Simulation summary

## tetragonal RuCu3Al4 [P4/mmm]
DFT (PBEsol) results
single-crystal elastic constant C33: 183.4 GPa
single-crystal elastic constant C44: 107.8 GPa
Voigt-Reuss-Hill Poisson ratio ν_VRH: 0.334
longitudinal sound speed in the polycrystalline material: 5.973 km/s
isotropic aggregate VS: 2.983 km/s
elastic-constant Debye temperature TD: 424.6 K

## monoclinic Ba2Ge2AsP3 [C2], +1.6% axial strain in the [001] direction
DFT (PBEsol) results
ΔE vs. the undeformed cell: 1.481 meV atom⁻¹
σ_uniaxial (tensile > 0): 1.153 GPa

## monoclinic SrLaAgSe3 [C2/m], +1.5% isotropic strain within the (010) plane
DFT (PBEsol) results
V/N: 27.5 Å3/atom

## hexagonal Co12Ag3Pd [P-6m2], cell parameters taken from Co12Cu3Pd
DFT-LDA results
net magnetic moment μ: 1.10 μB/atom

## cubic MgBe3Se4 [P-43m], +1.5% isotropic strain within the (001) plane
PET-OMat-S (machine-learned potential) results
ΔE vs. the undeformed cell: 2.722 meV atom⁻¹
average in-plane normal stress (+ tensile, − compressive): 1.450 GPa

## rhombohedral HgCd3Se2Te2 [R3m], ε_biax = -3% in the (10-10) plane, all other strains zero
DFT (PBEsol) results
ΔE vs. the undeformed cell: 19.49 meV atom⁻¹
average in-plane normal stress (+ tensile, − compressive): -3.503 GPa

## tetragonal Cd4ZnS5 [I-4m2]
PET-MAD-S 1.6 (machine-learned potential) results
bulk elastic modulus: 63 GPa

## LuZrFeGe2 [C2/m]
r2SCAN+rVV10 results
V/N: 17.4 Å3/atom